Simulation summary

monoclinic ZrO2 (P21/c), Ga on Zr's site next to a vacancy of O, charge -2, spin 1/2, on the O site with 3 Zr at a mean 2.09 Å, about C1 symmetry, nucleus: Zr with 6 O at 2.11 to 2.26 Å, with the most spin
functional: DFT-HSE06
remark: hardly checked against measurements for such a metal; the orbital term is left out, and may be large; the isotropic part lacks core polarization
Zr-91 spin-dipolar hyperfine constant A_dip (A∥ = A_iso + 2A_dip): 12.7 MHz

HfZrO4 (Pc), W on Hf's site next to interstitial O, polar orthorhombic phase, Hf and Zr in alternate (001) planes, charge +1, spin 1/2, about C1 symmetry, nucleus: Zr with 8 O at 2.13 to 2.46 Å, 4.4 Å from the atom with the most spin
functional: PBEsol on HSE06 geometries
remark: hardly checked against measurements for such a metal; this charge is never the stable one; the isotropic part lacks core polarization
Zr-91 spin-dipolar hyperfine constant A_dip (A∥ = A_iso + 2A_dip): -2.89 MHz

zircon-type ZrSiO4, N–La defect pair (N_O–La_Zr), charge 0, spin 1, about Cs symmetry, nucleus: Zr with 7 O at 2.05 to 2.30 Å and 1 N at 2.29 Å, 2.29 Å from the atom with the most spin
functional: DD-PBE0 on HSE06 geometries
remark: the ground state is unsure; the isotropic part lacks core polarization
Zr-91 spin-dipolar hyperfine constant A_dip (A∥ = A_iso + 2A_dip): 0.59 MHz

baddeleyite-type HfO2, Zr–Y defect pair (Zr_Hf–Y_Hf), charge 0, spin 1/2, about C1 symmetry, nucleus: Zr with 7 O at 1.99 to 2.26 Å, part of the defect, 3.72 Å from the atom with the most spin
functional: DFT-HSE06
remark: the isotropic part lacks core polarization
Zr-91 spin-dipolar hyperfine constant A_dip (A∥ = A_iso + 2A_dip): -0.13 MHz